{"compound": "m-HfO2", "system": "point defect Co_{Hf}, charge -1, spin 2, about C1 symmetry, nucleus: O with 1 Co at 2.02 Å and 2 Hf at 2.02 to 2.03 Å, 2.02 Å from the atom with the most spin", "method": "PBEsol on HSE06 geometries", "¹⁷O isotropic hyperfine coupling constant [MHz]": -13.6, "axial component of the ¹⁷O hyperfine tensor, (A∥ − A_iso)/2 [MHz]": -5.60, "¹⁷O CQ [MHz]": -1.89, "Voronoi spin population of the atom [electrons]": 0.164}